First-principles data

- tetragonal SnTiSr₂O₆ (space group I4/m), +3% uniaxial strain along [001]: rev-vdW-DF2 (remark: doubtful) hole mass (harmonic mean over directions) 2.092 m_e
- tetragonal Zn₂VLa (space group P4/mmm), on the lattice of LaMnZn2: r²SCAN net moment 0.6 μB/atom
- PbGe4 (space group I-4m2): PBE (remark: doubtful) density of states within about 0.2 eV of the Fermi level 0.131 states/eV per atom
- Cs2NaAuCl6 (space group I4/mmm), at 6 GPa: PBE computed band gap 0.5 eV